First-principles data

crystal & space group & case & functional & remark & initial-state In 3d binding-energy shift from the perfect crystal (one atom 4.6 Å from the defect's centre) [eV] & initial-state P 2p binding-energy shift from the perfect crystal (mean over 2 atoms 5.1 Å from the defect's centre) [eV] & initial-state P 2p binding-energy shift from the perfect crystal (one atom 5.8 Å from the defect's centre) [eV] \\
\hline
zinc-blende InP & F-43m & C on P's site next to C on P's site, charge +2 & r2SCAN & such values missed their lab check, which had only other elements; one k-point can split like atoms by about 0.3 eV & 0.80 & 0.49 & 0.34 \\